Calculated properties

Crystal  Space group  Case  Theory  Remark  Result  lab value
Y₆AsP₄Bi  C2/m, no. 12  under uniaxial strain of +1.6% in the [001] direction  r2SCAN meta-GGA  -  density of states within about 0.4 eV of the Fermi level 0.105 states/eV per atom; energy relative to the unstrained cell 2.381 meV/atom; uniaxial stress, positive in tension 1.980 GPa  -
NbWS₂Se₂  Pm, no. 6  (001) plane strained biaxially by -0.8%  r²SCAN+D3(BJ)  -  density of states within about 0.4 eV of the Fermi level 0.353 states/eV per atom; energy relative to the unstrained cell 2.166 meV/atom; mean in-plane stress, positive in tension -2.016 GPa  -
ZrMo₃Se₆Te₂  P3m1, no. 156  -  MS-PBEl  -  density of states within about 0.4 eV of the Fermi level 0.509 states/eV per atom  -
Ge₁₀SiC  Cm, no. 8  P = 2 GPa  r²SCAN+SOC  -  density of states within about 0.4 eV of the Fermi level 0.078 states/eV per atom  -
ordered Mg₀.₅Cd₀.₅B₂  Fmmm, no. 69  -  r2SCAN meta-GGA  -  density of states within about 0.4 eV of the Fermi level 0.211 states/eV per atom; energy relative to the Pmmm order -1.768 meV/atom  -
V₃Se  I4̄2m, no. 121  under uniaxial strain of +3% in the [001] direction  HISS  -  density of states within about 0.4 eV of the Fermi level 0.446 states/eV per atom  -
Ag2Sn3Pb  Pn-3m  on the lattice of Cu2Sn3Pb  SCAN+rVV10  doubtful  density of states within about 0.4 eV of the Fermi level 0.504 states/eV per atom  -
MgCoNi3O8  R-3m  +3% biaxial strain in the (11-20) plane  v2-sregTM  -  density of states within about 0.4 eV of the Fermi level 0.648 states/eV per atom  -
Rh₂Pt₂Ni₃Al₇  P4/mmm, no. 123  -  r2SCAN meta-GGA  -  density of states within about 0.4 eV of the Fermi level 0.354 states/eV per atom; shear modulus (Hill average) 69.58 GPa; Young's modulus (Hill average) 186.6 GPa; elastic constant C11 255.9 GPa; elastic constant C12 148.4 GPa; elastic constant C13 180.2 GPa  -
YTi₃N₄  P6₃/mmc, no. 194  -  HSE06 hybrid DFT  -  density of states within about 0.4 eV of the Fermi level 0.295 states/eV per atom  -
MoCoGe  Pnma, no. 62  P = 6 GPa  vdW-DF-C09  -  density of states within about 0.4 eV of the Fermi level 0.889 states/eV per atom  -
CrPt₃S₈  C2/m, no. 12  -  rev-vdW-DF2  -  density of states within about 0.4 eV of the Fermi level 0.278 states/eV per atom; spin polarisation near the Fermi level 30.54 %; largest spin moment on one atom 2.611 μB  -
Pd₃PtNi₆  Cm, no. 8  ordering with Cm symmetry, 41% of pairs unlike  HISS  -  density of states within about 0.4 eV of the Fermi level 0.261 states/eV per atom; spin polarisation near the Fermi level -21.54 %; largest spin moment on one atom 1.377 μB  -
Ti2FePd9  P4/mmm  +3% shear strain between [001] and [100]  HSE06 hybrid DFT  doubtful: the cell isn't fully relaxed  density of states within about 0.4 eV of the Fermi level 0.291 states/eV per atom; spin polarisation near the Fermi level -5.13 %; largest spin moment on one atom 3.759 μB; energy relative to the unstrained cell 2.331 meV/atom; shear stress 3.234 GPa  -
V3MoC4  Imma  -  r2SCAN meta-GGA  -  density of states within about 0.4 eV of the Fermi level 0.556 states/eV per atom; energy relative to the P4/mmm order -5.990 meV/atom  -
Zr₄NiGa  P4/mcc, no. 124  P = 6 GPa  LAK  -  density of states within about 0.4 eV of the Fermi level 1.112 states/eV per atom  -
MoReS₂Te₂  Imm2, no. 44  -  r2SCAN meta-GGA  -  density of states within about 0.4 eV of the Fermi level 0.408 states/eV per atom  -
AlB5N3As3  Amm2  -  OFR2  -  density of states within about 0.4 eV of the Fermi level 0.208 states/eV per atom  -
YMn₃Ga₉  C2/m, no. 12  at the lattice parameters of YMn₃Al₉  HSE06 hybrid DFT  -  density of states within about 0.4 eV of the Fermi level 0.319 states/eV per atom; spin polarisation near the Fermi level -25.91 %; largest spin moment on one atom 3.473 μB  -
Cr₆AgSe₈  R3̄, no. 148  at the lattice parameters of Mo₆AgSe₈  GGA-PBEsol  -  density of states within about 0.4 eV of the Fermi level 0.622 states/eV per atom  -
KRbLiHgF6  I-4m2  -  GGA-PBEsol  -  density of states within about 0.4 eV of the Fermi level 0.453 states/eV per atom  -
Sc₃In₃Sb₂S₄  P1̄, no. 2  -  r2SCAN meta-GGA  -  density of states within about 0.4 eV of the Fermi level 0.146 states/eV per atom  -
Mg₄NiRhPt₂Sb₄  I222, no. 23  -  LDA (VWN)  -  density of states within about 0.4 eV of the Fermi level 0.510 states/eV per atom  -
YFeCd₅  P4/mmm, no. 123  (110) plane strained biaxially by +0.8%  r2SCAN meta-GGA  not the ground state  density of states within about 0.4 eV of the Fermi level 0.626 states/eV per atom; largest spin moment on one atom 2.863 μB  -
MnFe₈Ni₃  Pmmm, no. 47  P = 7.5 GPa  GGA-PBEsol  -  density of states within about 0.4 eV of the Fermi level 1.161 states/eV per atom; spin polarisation near the Fermi level -26.89 %; largest spin moment on one atom 2.772 μB  -
NpSi₃  P4/mmm, no. 123  (001) plane strained biaxially by +2.4%  r2SCAN meta-GGA  -  density of states within about 0.4 eV of the Fermi level 0.673 states/eV per atom; largest spin moment on one atom 3.026 μB; energy relative to the unstrained cell 13.17 meV/atom; mean in-plane stress, positive in tension 5.216 GPa  -
La2IrO5  I4/m  at 5 GPa  r2SCAN meta-GGA  -  density of states within about 0.4 eV of the Fermi level 0.575 states/eV per atom  -
AgCd₂AlSe₄  Pmm2, no. 25  -  DFT-LDA  -  density of states within about 0.4 eV of the Fermi level 0.060 states/eV per atom  -
Cr₃Se₄  R3̄, no. 148  at the lattice parameters of Mo₃Se₄  r2SCAN meta-GGA  -  density of states within about 0.4 eV of the Fermi level 0.632 states/eV per atom  -
Zr  Fm-3m  -  rVV10  -  density of states within about 0.4 eV of the Fermi level 1.518 states/eV per atom; shear modulus (Hill average) 33.00 GPa; Young's modulus (Hill average) 88.52 GPa; elastic constant C11 149.2 GPa; elastic constant C12 47.65 GPa; elastic constant C13 81.78 GPa  Zr (P63/mmc): shear modulus = 34 GPa (polycrystal), Young's modulus = 94 GPa (293 K, annealed)
IrPtCo6Si4  Pm  +1% biaxial strain in the (001) plane, other dimensions held  GGA-PBEsol  -  density of states within about 0.4 eV of the Fermi level 0.858 states/eV per atom; spin polarisation near the Fermi level -15.98 %; largest spin moment on one atom 0.732 μB; energy relative to the unstrained cell 3.758 meV/atom; mean in-plane stress, positive in tension 5.048 GPa  -
AgCuIn  P-6m2  at 6 GPa  GGA-PBEsol  -  density of states within about 0.4 eV of the Fermi level 0.212 states/eV per atom  -